First-principles data

DFT-HSE06 run on Zn7Rh (space group Fm-3m, no. 225) (remark: doubtful: it includes the strain energy of another functional's geometry) finished: enthalpy of formation = -0.2 eV per atom
OFR2 run on InGa3Al2N6 (space group P3m1) finished: calculated bandgap energy = 1.1 eV
DFT-PBEsol run on La2PtAgZn4 (space group Amm2, no. 38) (remark: without LO-TO splitting) finished: highest phonon wavenumber at q = 0 (without LO–TO splitting) = 192 cm-1
DFT-PBEsol run on In2AlPTe3 (space group Cm) (remark: doubtful: differences from other cells or methods may come from unequal k-meshes, smearings or other settings) finished: maximum zone-centre vibrational frequency of the computational cell = 365.0 cm-1
HSE12 run on Ag2ZnGeS2Se2 (space group Fmm2, no. 42) finished: calculated bandgap energy = 1.4 eV
DFT-r2SCAN run on Hf2NbC3 (space group P-3m1, no. 164) finished: V/N = 12 Å³/atom
SevenNet-0 (machine-learned potential) run on InSbO3 (space group R3m) finished: elastic modulus C44 = 11.64 GPa, ν (Hill average) = 0.373, polycrystalline longitudinal elastic wave velocity vl = 3.965 km/s, polycrystalline transverse sound velocity = 1.782 km/s, Debye temperature from elastic wave velocities = 235.1 K
DFT-PBEsol run on Li4BaAs2 (space group R-3m, no. 166) finished: Debye temperature from elastic wave velocities = 342.2 K